- F_i in a-In-Ga-Zn-O (In:Ga:Zn = 1:1:2): HISS (remark: a learned potential made the glass; not checked against measurements; a lower hop is often missed; one hop doesn't show how mobile it is) standard deviation over sites of the lowest single-hop barrier (charge -1, F moves to another place) 0.38 eV